Simulation summary

Formula & System & Theory & Nitrogen–oxygen bond distance in the defect center [Å] & ⟨d(F–Hf)⟩ over 3 Hf neighbors of the defect F [Å] & Total spin moment m$_{spin}$ [Bohr magnetons] \\
\hline
m-hafnium oxide & $\mathrm{F_{O}}$–$\mathrm{N_{i}}$ complex, C1-symmetric defect at the 3-fold O site, q = 0 & r2SCAN & 1.504 & 2.196 & 0 \\